Simulation summary

According to hybrid DFT (HSE06), Fe on In's site in bixbyite In2O3 (space group Ia-3) (charge +2, spin 3/2, on the In site with 6 O at a mean 2.18 Å, about S6 symmetry) has a total spin population on the Fe atoms of 3.25 electrons, a total spin population on the In atoms of 0.05 electrons and a total spin population on the O atoms of -0.30 electrons.

According to rev-vdW-DF2 on r²SCAN+rVV10 geometries, the reaction Si-O + NH3 → Si-NH2 + H-O of one molecule with one Si-O bond in OSG (SiCOH) with one methyl group per Si atom (modeled as Si₂₂C₂₂O₃₃H₆₆) (at one 1.65 Å bond picked for a low transition state and for a low product, with the attacked Si bonded to 3 O and 1 C, and the leaving O to 2 Si at an angle of 128° to the bond) (remark: barely checked against measurements; the glass is a bond-switching model; probably about 0.2 eV too low, to judge by coupled cluster on molecules) has an E(TS) − E(free molecule) − E(empty glass) of 0.83 eV and a ΔE‡ relative to the molecule's lowest minimum beside the bond of 1.01 eV.